First-principles data

GaEt3 adsorbed on bare Ru(0001), coverage 0.99 per nm², intact | r²SCAN+rVV10 (remark: at best metastable, as a reacted form is lower in r2SCAN+rVV10) | total Bader charge summed over the adsorbate atoms, net of nuclear charge: -0.14 e | ΔΦ_ads: -1.09 eV